Computed values

Compound & Space group & System & Method & Result \\
\hline
BaAs$_2$ & P2$_1$/m & on the lattice of CaAs2 & GGA-PBEsol & minimum optical phonon frequency ω$_{min}$ at the Γ point (imaginary modes negative) 86.77 cm-1 \\
PbMgC$_2$O$_6$ & R$\bar{3}$ & - & BLYP & minimum optical phonon frequency ω$_{min}$ at the Γ point (imaginary modes negative) 85.53 cm-1 \\
Ti$_2$AgCuAl$_2$ & P$\bar{6}$m2 & - & MACE-MPA-0 (machine-learned potential) & minimum optical phonon frequency ω$_{min}$ at the Γ point (imaginary modes negative) 69.80 cm-1 \\
krypton & P6$_3$/mmc & at 2 GPa & r2SCAN+D3(BJ) & minimum optical phonon frequency ω$_{min}$ at the Γ point (imaginary modes negative) 41.73 cm-1 \\
CdSnGeO$_5$ & C2/c & - & GGA-PBEsol & minimum optical phonon frequency ω$_{min}$ at the Γ point (imaginary modes negative) 17.17 cm-1; average high-frequency dielectric constant 4.281; mean long-wavelength refractive index 2.069 \\
ordered Ga$_{0.5}$Al$_{0.5}$S & P$\bar{6}$m2 & - & r2SCAN+D3(BJ) & minimum optical phonon frequency ω$_{min}$ at the Γ point (imaginary modes negative) 25.32 cm-1 \\
In$_3$PSb$_2$ & Imm2 & - & r²SCAN & minimum optical phonon frequency ω$_{min}$ at the Γ point (imaginary modes negative) 43.28 cm-1; average lattice thermal conductivity at room temperature 12.29 W m⁻¹ K⁻¹; isotopically pure lattice thermal conductivity κ$_{pure}$ at room temperature, averaged over x, y and z 12.35 W m⁻¹ K⁻¹ \\
Ag$_4$Al & Immm & at 10 GPa & r²SCAN & minimum optical phonon frequency ω$_{min}$ at the Γ point (imaginary modes negative) 68.56 cm-1 \\